## cubic boron nitride [F-43m, No. 216], vanadium substituting for B, charge 0, spin 1, about Td symmetry, nucleus: B with 4 N at 1.56 Å, 3.61 Å from the atom with the most spin, mean of 6 alike
r2SCAN on HSE06 geometries results
quadrupole coupling eQVzz/h of ¹¹B: -0.05 MHz
net spin on the atom (in its Voronoi cell): 0.000 electrons